clean Mo(110), reacted SiHCl3 (split into SiH (on Mo) and 3 × Cl (on Mo)), coverage 0.89 per nm² | r2SCAN on r2SCAN+rVV10 geometries (remark: other products may be lower) | WF after adsorption: 4.44 eV
clean Ru(0001), intact adsorbed NEt3, coverage 0.99 per nm² | r2SCAN on r2SCAN+rVV10 geometries | WF after adsorption: 3.44 eV